{"formula": "isolated slab with 8 metal-atom layers built from bulk ferroelectric Pca21 ZrO2 in the (011) orientation", "case": "polar c axis, OH⁻ groups added to the positive face and H⁺ ions to the negative face, 1 of each per 38 Å² surface cell", "xc": "one-shot HSE06 on r2SCAN+rVV10 orbitals and geometries", "remark": "not checked against measurements; the bare film is only metastable", "energy change from the bare film (per pair of charges put on the faces, taking up H2O, negative if favorable) [eV]": -2.449}